Computed values

* (La, Nb) co-doped monoclinic HfO2 (P21/c) with 6.25% La and 6.25% Nb on the cation sites, epitaxially strained to the (001) plane of the polar phase at 0% biaxial strain, in its own lowest-energy orientation, single Hf28La2Nb2O64 SQS: r²SCAN (remark: not checked against measurements) mean static permittivity (at fixed strain) 19.9, static permittivity normal to the film (at fixed strain, with its long axis along the film's normal and its twofold axis in the film's plane) 16.4, mean optical permittivity 4.69, lowest principal static permittivity (at fixed strain) 16.0, middle principal static permittivity (at fixed strain) 21.4, highest principal static permittivity (at fixed strain) 22.1
* fluorinated α-Al2O3(0001), with 15.3 F per nm², ligand transfer F* + SiHCl(CH3)2 → Cl* + SiHF(CH3)2, which hands Cl to a top Al atom (originally bonded to 3 O and 3 F), 1.37 nm² cell: r2SCAN+rVV10 Bader charge of the reacting F atom at the transition state -0.92 e, Bader charge of the reacting Si atom at the transition state 2.89 e, Bader charge of the reacting Cl atom at the transition state -0.76 e
* 5-layer MoS2 slab with the stacking sequence AbA BcB AbA BaB AcA, stacking notation starts at the bottom, capitals mark anions: r2SCAN+rVV10 (remark: not checked against measurements) valence band maximum relative to the vacuum above (at Γ) -5.555 eV, share of the valence band maximum on layer 1 from the bottom 8 %, share of the valence band maximum on layer 2 from the bottom 35 %, share of the valence band maximum on layer 3 from the bottom 34 %, share of the valence band maximum on layer 4 from the bottom 18 %, share of the valence band maximum on layer 5 from the bottom 4 %
* Si-doped, O-deficient polar orthorhombic Pca2_1 ZrO2 with Si on 6.25% of cation sites and uncompensated vacancies on 1.56% of O sites, zero stress, single Zr30Si2O63 SQS, single domain, axis 1 ∥ long axis, axis 3 ∥ P (fluorite reference): GGA-PBEsol (remark: not checked against measurements) piezoelectric constant e33 -1.52 C/m², piezoelectric constant e31 -1.29 C/m², piezoelectric constant e32 -1.31 C/m², piezoelectric constant e15 -0.20 C/m², piezoelectric constant e24 0.85 C/m²
* low quartz (silicon(IV) oxide), complex formed by an O self-interstitial and Sn incorporated on the Si sublattice, charge -2, atom: O with 2 Si at 1.81 to 1.90 Å, 1 Sn at 2.04 Å and 1 O at 2.25 Å, part of the defect: HSE06 ΔSCF on r2SCAN geometries (remark: such values missed their lab check) core-level O 1s binding-energy shift (relative to the perfect crystal) -3.80 eV
* c-boron nitride, Fe incorporated on the B sublattice: DD-RSH-CAM (remark: this method missed its lab check on levels) zero phonon line (hole capture at charge -1) 4.01 eV, relaxation energy (hole capture at charge -1) 0.44 eV, mean phonon energy (hole capture at charge -1) 145 meV, lower bound on the Huang Rhys factor (hole capture at charge -1) 3.0, classical barrier to nonradiative capture (hole capture at charge -1) 7.24 eV, emission peak if radiative (hole capture at charge -1) 3.57 eV
* monoclinic hafnium dioxide, complex formed by Li at an interstitial site and C incorporated on the O sublattice, charge-state-specific ground-state geometry: r²SCAN (remark: not checked against measurements) lowest principal value of the elastic dipole (positive if it expands the crystal) (charge +1, Fermi level at the valence band top) 0.7 eV, middle principal value of the elastic dipole (positive if it expands the crystal) (charge +1, Fermi level at the valence band top) 13.4 eV, highest principal value of the elastic dipole (positive if it expands the crystal) (charge +1, Fermi level at the valence band top) 21.1 eV
* HCl-treated TiO2 anatase (101) (bare before treatment, 2.6 HCl/nm² adsorbed), cell area 1.16 nm²: r2SCAN+rVV10 (remark: from a provisional projection) mean Cl-Ti ICOHP (added Cl bonded to 1 Ti) -4.19 eV, mean Cl-Ti bond order ICOBI (added Cl bonded to 1 Ti) 0.86
* ScPtGa [Pnma, orthorhombic], geometry optimized at the r²SCAN level, axis convention b < a < c: GGA-PBEsol ballistic conductance per area (across the (111) plane) 0.589 ×10¹⁵ S/m²
* amorphous indium zinc oxide (1:2 In:Zn) with one O replaced by N, mean across sites: HISS (remark: a learned potential made the glass; not checked against measurements, and a related check on crystals missed) transition level below conduction band (+1/-1) 0.90 eV, transition level above valence band (+1/-1) 2.07 eV
* gaseous SnH3(OH)⁻, doublet, anion of: trihydrido(hydroxo)tin: ωB97X-D3(BJ) (remark: the ion is at best metastable) Hirshfeld charge on the Sn atom -0.05 e, least positive Hirshfeld charge on one lone H on the central Sn -0.20 e, most positive Hirshfeld charge on one lone H on the central Sn -0.16 e, Hirshfeld charge on the hydroxo ligand -0.42 e, Hirshfeld spin population on the Sn atom 0.58, lowest Hirshfeld spin population on one lone H on the central Sn 0.01
* Al substituting for Si at the (211) twin boundary in C11b MoSi2, substituting for Si 3.4 Å from the boundary plane, one solute atom per 0.85 nm²: r²SCAN (remark: not checked against measurements) segregation energy from a substitutional site in bulk MoSi2 (negative if bound) 0.03 eV
* Zn-substituted wurtzite AlN, 18.8% on cation sites, with 6.25% of N sites vacant to compensate, cell relaxed to zero stress, single Al39Zn9N45 SQS, lowest-energy polarization inversion path found with no imposed uniformity, 48 f.u.: r²SCAN (remark: not checked against measurements) switching barrier 72.3 meV per formula unit
* Al substituting for Cu at the (101)[010] symmetric tilt grain boundary in θ-CuAl2, solute coverage of 1.08 nm⁻²: PBEsol + Landauer transport (remark: the same calculation in r2SCAN missed its lab check on pure metals' clean boundaries; a lower structure of the clean boundary exists; the solute hardly binds there; the solute's site lies off the boundary plane; may not be converged) specific resistance added to the clean boundary's 0.030 fΩ m², specific resistance 0.667 fΩ m², mean electron reflection probability 40.3 %, Landauer conductance per area 0.6038 ×10¹⁵ S/m²
* Pd on Mo's site in free-standing monolayer 2H-MoSe2: r2SCAN+rVV10 (remark: such values missed their lab check) transition level above valence band (+1/0) 0.24 eV, transition level below conduction band (+1/0) 1.33 eV, transition level relative to the vacuum level (+1/0) -5.34 eV, transition level above valence band (0/-1) 1.15 eV, transition level below conduction band (0/-1) 0.42 eV, transition level relative to the vacuum level (0/-1) -4.43 eV
* TiN(001)/m-HfO2(010)/TiN(001) (+3.7 O/nm²), O atom (bonded to 1 Ti at 1.96 Å and 2 Hf at 2.02 to 2.04 Å; 0.1 Å from the defect's centre; 1.9 Å into the monoclinic HfO2(010) from the electrode's outer plane) at an O vacancy (2.0 Å into the monoclinic HfO2(010) from the electrode's outer plane) in a stack: LAK ΔSCF on r2SCAN geometries (remark: atoms' shifts narrowly missed their lab check; one small model of the interface; includes a wider rearrangement of the stack; atoms move off their sites; the defect has rebonded away from its first site; the shift's zero is unsure by a few tenths of an eV) core-level O 1s binding-energy shift (relative to the mean line 3 to 5.5 Å from the metal in the monoclinic HfO2(010) without the defect) -0.23 eV